Within rVV10, a nanosheet of Cr₂PdTe₆ (P-31m, #162) (layer number N = 1) is found to have an energy of cleavage of 0.56 J/m².
Within HSE06+D3(BJ), a nanosheet of BiIn₃Te₆ (P2₁/m, #11) (layer number N = 1) is found to have a calculated band gap of 0.51 eV.